Compound & Symmetry & Functional & ΔHf [eV/atom] \\
\hline
thallium metaphosphate (TlPO3) & #114 & r²SCAN+rVV10 & -1.99 \\
SrAg2Tl & #51 & r²SCAN & -0.27 \\